Simulation summary

| crystal | case | theory | remark | result |
|---|---|---|---|---|
| bare Ir(111) | C atom (bonded to 3 H and N; one of 4 alike) of intact adsorbed Hf(NEtMe)4, coverage 0.63 per nm² | PBEsol ΔSCF on r2SCAN+rVV10 geometries | its lab check passed, but had no case like this | EB(C 1s) (EF = 0, calibrated to one experimental line) 284.50 eV |
| hydroxylated α-cristobalite SiO2(101) (single silanols, 4.9 OH/nm²) | C atom (bonded to 3 H and C; 2.6 Å above the adsorbate-free surface's top heavy atom) of intact adsorbed AlEt2Cl, coverage 0.61 per nm² | HSE06 ΔSCF on r2SCAN+rVV10 geometries | its lab check passed, but had no case like this | C 1s core ionization energy (relative to the vacuum level of the surface with no adsorbate, calibrated using one experimental peak) 289.56 eV |
| NiSi(010) (clean surface, Pnma indexing, b = shortest axis) | C atom (in C2H6N; bonded to 3 H and N; one of 2 alike) of reacted Ta(NMe2)5 (split into C8H24N4Ta (on Ni and Si) and C2H6N (on Ni and Si)), coverage 0.44 per nm² | r2SCAN ΔSCF on r2SCAN+rVV10 geometries | its lab check passed, but had no case like this; the thin slab distorts; the surface is metastable, as it has a lower form; other products may be lower | EB(C 1s) (EF = 0, calibrated to one experimental line) 285.73 eV |
| clean β-Si3N4(0001) slab | C atom (bonded to 2 H, C and Al, and to Si of the surface) of intact adsorbed AlEt3, coverage 0.67 per nm² | HSE06 ΔSCF on r2SCAN+rVV10 geometries | its lab check passed, but had no case like this; the surface is metastable, as it has a lower form; at best metastable, as a reacted form is lower | C 1s core ionization energy (relative to the vacuum level of the surface with no adsorbate, calibrated using one experimental peak) 290.52 eV |